DFT-r2SCAN gives NaCl-type HoAs (remark: not the ground state) a D(E) averaged from about 0.2 eV below to about 0.2 eV above E_F of 0.222 states/eV per atom, a ⟨v_F⟩ of 1.589 10⁵ m/s, a spin polarisation near the Fermi level of -58.52 % and a maximum atom-resolved spin moment of 3.876 μB.